At the HSE level, monoclinic K3Ac2BiO6 in C2/m shows a calculated direct gap E_g^dir of 4.62 eV, a calculated energy gap including spin-orbit interaction of 3.98 eV and a calculated minimum direct band gap with spin-orbit coupling of 4.05 eV.
At the HSE level, ScCr(BO3)2 in R-3 shows a calculated direct gap E_g^dir of 4.79 eV.
At the r²SCAN+rVV10 level, monoclinic Rb2CaHg2Se4 in C2/m shows a calculated direct gap E_g^dir of 1.22 eV and a calculated energy gap including spin-orbit interaction of 1.11 eV.
According to r²SCAN, cubic LiRaH3 in Pm-3m has a calculated direct gap E_g^dir of 3.74 eV and a calculated energy gap including spin-orbit interaction of 3.07 eV.
According to HSE, C6H15Cl3N3Sc in P21/m has a calculated direct gap E_g^dir of 6.08 eV and a calculated energy gap including spin-orbit interaction of 6.01 eV.
At the r²SCAN+rVV10 level, monoclinic C8H8N4O2S in Cc shows a calculated direct gap E_g^dir of 4.05 eV.
According to HSE, rhombohedral Sr3InRhO6 in R-3c has a calculated direct gap E_g^dir of 3.44 eV and a calculated energy gap including spin-orbit interaction of 3.28 eV.
At the HSE level, rhombohedral Rh2O3 in R-3c shows a calculated direct gap E_g^dir of 2.71 eV and a calculated energy gap including spin-orbit interaction of 2.53 eV. Experimentally, it has a band gap of 1.4 eV (I). Experimentally, Rh2O3 (III, Pbca) has a band gap of 1.2 eV.
According to HSE, tetragonal C6H10AuCl in P4_1 has a calculated direct gap E_g^dir of 4.66 eV, a calculated energy gap including spin-orbit interaction of 4.41 eV and a calculated minimum direct band gap with spin-orbit coupling of 4.43 eV.
According to HSE, monoclinic Li2Cr2TiS6 in C2/m has a calculated direct gap E_g^dir of 1.70 eV.
At the r²SCAN+rVV10 level, triclinic C30H40CoN6 in P-1 shows a calculated direct gap E_g^dir of 1.70 eV.
According to HSE, Rb2NaErF6 in Fm-3m (remark: 4f levels left out) has a calculated direct gap E_g^dir of 8.89 eV.
According to HSE, CaBeTeO5 in C2/c has a calculated direct gap E_g^dir of 4.58 eV, a calculated energy gap including spin-orbit interaction of 4.59 eV and a calculated minimum direct band gap with spin-orbit coupling of 4.59 eV.
According to HSE, trigonal WMoSeS3 in P3m1 has a calculated direct gap E_g^dir of 1.27 eV, a calculated energy gap including spin-orbit interaction of 1.08 eV and a calculated minimum direct band gap with spin-orbit coupling of 1.13 eV.
At the HSE level, Ag2CdSnSe4 in I-42m shows a calculated direct gap E_g^dir of 0.71 eV, a calculated energy gap including spin-orbit interaction of 0.62 eV and a calculated minimum direct band gap with spin-orbit coupling of 0.62 eV.
According to HSE, monoclinic CrP2O6 in C2/c has a calculated direct gap E_g^dir of 4.85 eV.